{"formula": "a-In–Ga–Zn–O with cation ratio In:Ga:Zn = 1:1:2", "case": "random atom, free of defects", "xc": "HSE06 ΔSCF on r2SCAN geometries", "remark": "not checked against measurements; a learned potential made the glass", "scatter (1σ) of the core-level Zn 2p binding-energy shift (over 16 sites) [eV]": 0.29, "core-level Zn 2p binding-energy shift (relative to its element's mean in the defect-free film, mean over the 11 sites where it's bonded to 4 O) [eV]": -0.11, "core-level Zn 2p binding-energy shift (relative to its element's mean in the defect-free film, mean over the 5 sites where it's bonded to 5 O) [eV]": 0.11}
{"formula": "amorphous Ga-Zn oxide (Ga:Zn = 1:1)", "case": "metal atom (of those within 4 Å) whose 1s level changes most at an O vacancy (charge +2)", "xc": "r2SCAN ΔSCF", "remark": "not checked against measurements; a learned potential made the glass; most sites include a lasting rearrangement of the glass", "scatter (1σ) of the core-level Zn 2p binding-energy shift (over 27 sites where that is Zn) [eV]": 0.45}